Calculated properties

formula & symmetry & case & theory & remark & result & expt. \\
\hline
SiS2 & P2_1/c, #14 & Zn(Si), 1 out of 12 & mTASK & - & total spin magnetic moment of the cell 2 μ_B; largest local spin magnetic moment μ_spin 0.325 μ_B & - \\
PdIr2Fe & R3m, #160 & - & MACE-MPA-0 (machine-learned potential) & - & average volume per atom 14.0 Å^3/atom & - \\
rhombohedral SmOF & - & - & HISS & - & calculated bandgap energy 0.00 eV & - \\
Sc8CS4 & R-3m, #166 & - & HSE06 & - & elastic stiffness coefficient c33 169.9 GPa; elastic stiffness coefficient c44 57.42 GPa; polycrystalline Poisson's ratio ν (Hill average) 0.245 & - \\
Zn3CuNb2 & P6_3/mmc, #194 & (10-10) surface plane, d_slab = 13.0 Å & r2SCAN+rVV10 & - & surface formation energy 2.23 J/m² & - \\
YLa2Mg5 & I4/mmm, #139 & (110) surface plane, d_slab = 10.3 Å & r²SCAN & - & surface formation energy 0.87 J/m² & - \\
Sc2YN & R-3m, #166 & - & r²SCAN & - & average volume per atom 19.8 Å^3/atom & - \\
FeZr6Si2 & P31m, #157 & Vac(Si)^{0}, cell size N_atoms = 27 & optPBE-vdW & - & electronic DOS in a window of about ±0.4 eV centered on the Fermi energy 1.107 states/eV per atom & - \\
A15 Cr3Si & - & Sb(Cr), 1 out of 24 & TM & - & electronic DOS in a window of about ±0.4 eV centered on the Fermi energy 0.735 states/eV per atom & - \\
Ga2InB2P5 & R3m, #160 & (11-20) surface plane, d_slab = 7.3 Å & r²SCAN & - & electron affinity 4.39 eV & - \\
Cs2TlAs & P21/m & (010) surface, 9.9 Å film & PBEsol & - & surface formation energy 0.23 J/m² & - \\
Al3Ga4P7 & R3, #146 & Ge(P) (site 3 of 3), 1 out of 21 & r2SCAN+rVV10 & - & energy of substitution 2.00 eV & - \\
Ag4Si2Te5Se & Cm, #8 & - & r2SCAN+D3(BJ) & - & average volume per atom 28.8 Å^3/atom & - \\
ordered Ga0.8Al0.2P & R3m, #160 & - & r²SCAN & - & E_f -0.57 eV atom⁻¹ & - \\
Ni2GaGeO6 & R3 & neutral O vacancy (site 1 of 2), 40-atom cell & OFR2 & - & electronic DOS in a window of about ±0.4 eV centered on the Fermi energy 0.177 states/eV per atom; spin polarization near EF 89.09 %; total spin magnetic moment of the cell 12 μ_B; largest local spin magnetic moment μ_spin 1.479 μ_B & - \\
δ-VN & - & - & SevenNet-l3i5 (machine-learned potential) & - & longitudinal wave speed cL in a polycrystal 7.860 km s⁻¹; transverse sound velocity vt of the polycrystalline aggregate 2.562 km s⁻¹; elastic Debye temperature θD 421.0 K & Debye temperature 420 K (calorimetric) \\
IrRbPoO6 & P312, #149 & - & r²SCAN & doubtful & orientationally averaged effective hole mass (harmonic average) 0.867 m0 & - \\
PdTa5 & P4/mmm, #123 & - & EAM (force field) & - & elastic stiffness coefficient c44 82.80 GPa; polycrystalline Poisson's ratio ν (Hill average) 0.353; longitudinal wave speed cL in a polycrystal 4.165 km s⁻¹; transverse sound velocity vt of the polycrystalline aggregate 1.984 km s⁻¹; elastic Debye temperature θD 254.0 K & - \\
HfRb4Te4 & I-42m, #121 & (110) surface plane, d_slab = 5.2 Å & HSE06 & - & calculated bandgap energy 2.51 eV & - \\
ordered ZnSe0.75Te0.25 & I-42m, #121 & Te(i)^{0}, cell size N_atoms = 32 & PBEsol & - & calculated largest energy gap near the Fermi level 0.872 eV; calculated energy gap between occupied and unoccupied states 0.872 eV & - \\
Ru6Hf2C & Fm-3m, #225 & (111) surface plane, d_slab = 13.7 Å & r²SCAN & - & electronic DOS in a window of about ±0.2 eV centered on the Fermi energy 0.978 states/eV per atom & - \\
Ca2RhN2 & I4/mmm & (001) surface, 6.1 Å film & optB88-vdW & - & calculated bandgap energy 0.00 eV & - \\
AlY & - & (001)-oriented film, around 11 angstroms thick, outermost aluminum swapped out for indium & LDA & - & electronic DOS in a window of about ±0.2 eV centered on the Fermi energy 0.881 states/eV per atom & - \\
NaBa3Nb2O9 & P-3m1 & - & PBEsol & - & electronic DOS in a window of about ±0.4 eV centered on the Fermi energy 0.681 states/eV per atom & - \\
Ge2SnSiC6 & Cm, #8 & - & PBEsol & doubtful: the cell and its end members may not have kept one structure & ΔH_mix relative to GeSiC3 (Imm2) and GeSnC3 (Imm2) 1.757 meV atom⁻¹ & - \\
Y3CuAl3Ge2 & P-62m & (10-10) surface, 18.1 Å film & LDA & doubtful: it includes the strain energy of another functional's geometry & surface formation energy 1.37 J/m² & - \\
calcium titanate-type Al2MgO4 & - & Pd(Al), 1 out of 12 & HSE06 & - & calculated largest energy gap near the Fermi level 2.445 eV; calculated energy gap between occupied and unoccupied states 2.316 eV; total spin magnetic moment of the cell 1 μ_B; largest local spin magnetic moment μ_spin 0.609 μ_B & - \\
FeYGe & I4/mmm, #139 & Pb(Ge), 1 out of 10 & r²SCAN & doubtful: it relaxed to a cell whose proportions differ from the given one's by over 8% & energy of substitution 1.36 eV & - \\
Zn4Au3MgBa2 & P-4m2, #115 & Ba(i)^{0}, cell size N_atoms = 30 & HSE06 & - & electronic DOS in a window of about ±0.4 eV centered on the Fermi energy 0.437 states/eV per atom & - \\
Cu4BaP2 & C2/m, #12 & Se(P), 1 out of 10 & r2SCAN-L & - & electronic DOS in a window of about ±0.4 eV centered on the Fermi energy 0.327 states/eV per atom & - \\
In4Ga4Se7Te & Pm & neutral In vacancy (site 3 of 4), 32-atom cell, from the pure elements & r2SCAN+D3(BJ)-ATM & - & energy of formation 2.65 eV & - \\
Ru2Mo & P6_3/mmc, #194 & (0001) surface plane, d_slab = 6.5 Å & r²SCAN & - & surface formation energy 2.32 J/m² & - \\